Computed values

[r2SCAN meta-GGA] PtCoHfSi2 (#67), on the lattice of HfCoNiSi2: electronic density of states near the Fermi level (within about 0.2 eV) = 0.418 states/eV per atom